DFT results

Formula	Symmetry	Case	Theory	Remark	Result
triclinic YBr₂Cl	P1, No. 1	-	rVV10	-	volume per atom 33 Å^3/atom
cubic Mo₂NbTa	Fm3̄m, No. 225	-	LDA	-	average Fermi velocity 7.880 10⁵ m/s; structural energy difference relative to the P4/mmm form 1.61 meV/atom
orthorhombic GaAgSeTe	I2₁2₁2₁, No. 24	-	PBEsol	-	calculated minimum direct energy gap 0.233 eV
Mo2SiC	Imm2	-	r²SCAN	-	volume per atom 12 Å^3/atom
MgAl3O	Pm-3m	-	PBEsol	doubtful: the cell is unstable against strain in DFT	single-crystal elastic constant C11 42.97 GPa; single-crystal elastic constant C12 77.41 GPa; single-crystal elastic constant C44 -72.40 GPa
trigonal AlGa₃AsSb₃	P3m1, No. 156	uniaxial [112̄0] strain of -3%	r²SCAN	-	near-Fermi-level density of states (DOS, window half-width ≈ 0.2 eV) 0.020 states/eV per atom; E_strain 7.460 meV/atom; longitudinal stress in uniaxial tension (+) or compression (−) -2.979 GPa
rhombohedral VCu₃S₃Se	R3m, No. 160	-	r²SCAN+SOC	-	E_f -0.7 eV/atom
La4Pt4IBr3	Cm	-	rVV10	doubtful	orientationally averaged effective hole mass (harmonic average) 0.784 mₑ